First-principles data

a titanium dioxide gate dielectric on indium arsenide was studied in dielectric-dependent PBE0 (remark: a learned potential made the glass; this method failed its lab check), where its computed insulator gap equals 4.661 eV. a Zr₀.₈Lu₀.₂O₁.₉ gate dielectric on gallium nitride was studied in dielectric-dependent PBE0 (remark: a learned potential made the glass), where its computed insulator gap equals 5.668 eV. Within dielectric-dependent PBE0, amorphous B2O3 on monolayer WSe2 (remark: a learned potential made the glass; this method failed its lab check) is found to have a computed insulator gap of 10.383 eV. Within dielectric-dependent PBE0, a Be₀.₆Nb₀.₄O₁.₆ gate dielectric on gallium nitride (remark: a learned potential made the glass) is found to have a computed insulator gap of 5.888 eV. Within dielectric-dependent PBE0, a calcium zirconate gate dielectric on 4H-SiC (remark: a learned potential made the glass) is found to have a computed insulator gap of 5.852 eV. Within dielectric-dependent PBE0, a strontium titanate gate dielectric on 4H-SiC (remark: a learned potential made the glass) is found to have a computed insulator gap of 5.747 eV. Within dielectric-dependent PBE0, a Mg₀.₆Nb₀.₄O₁.₆ gate dielectric on gallium nitride (remark: a learned potential made the glass) is found to have a computed insulator gap of 5.961 eV. Within dielectric-dependent PBE0, a Zr₀.₇Ca₀.₃O₁.₇ gate dielectric on Si₃Ge (remark: a learned potential made the glass; this method failed its lab check) is found to have a computed insulator gap of 5.947 eV. Within dielectric-dependent PBE0, a P₀.₈Hf₀.₂O₂.₄ gate dielectric on gallium nitride (remark: a learned potential made the glass) is found to have a computed insulator gap of 9.092 eV. Within dielectric-dependent PBE0, amorphous Al0.9Be0.1O0.88N0.38 on GaN (remark: a learned potential made the glass) is found to have a computed insulator gap of 5.684 eV. a lutetium titanate gate dielectric on gallium nitride was studied in dielectric-dependent PBE0 (remark: a learned potential made the glass), where its computed insulator gap equals 5.146 eV. Within dielectric-dependent PBE0, a magnesium oxide gate dielectric on tungsten diselenide monolayer (remark: a learned potential made the glass; this method failed its lab check) is found to have a computed insulator gap of 5.660 eV.